1. cubic perovskite strontium titanium trioxide, (111)-plane biaxial strain: +1.5%, cell clamped out of plane: GGA-PBEsol calculated band gap 1.7 eV; vs lab value: unstrained SrTiO3 (Pm-3m): band gap = 3.2 eV (bulk)
2. ScAlO3 (R32): GGA-PBEsol calculated band gap 4.3 eV